LaBiS₃ (P2₁/m, No. 11) | HSE06 hybrid DFT | computed band gap: 2.23 eV
Cs2NaBi (P63/mmc) | HSE06 hybrid DFT | computed band gap: 0.61 eV
ordered In₀.₅Ga₀.₅Te (R3m, No. 160) | HSE06 hybrid DFT | computed band gap: 0.61 eV
K2GeO3 (Cmc21) | HSE06 hybrid DFT | computed band gap: 4.92 eV
CsCuO₂ (Immm, No. 71), start: r²SCAN | GW (G0W0@r2SCAN) | computed band gap: 3.15 eV
K₄HfTe₄ (Pnma, No. 62) | HSE06 hybrid DFT | computed band gap: 3.24 eV
Zn₇Se₅Br₄ (I4̄m2, No. 119) | HSE06 hybrid DFT | computed band gap: 2.85 eV
KIrSnH₆ (R3m, No. 160) | G0W0 with spin-orbit coupling | computed band gap: 3.01 eV